DFT results

r2SCAN predicts that PtGa [Pnma, #62] has an atomic volume of 16.7 A^3/atom.
r2SCAN predicts that Ir15Ga16 [Cmmm, #65] has an elastic shear modulus of 81 GPa and an E-modulus of 217 GPa.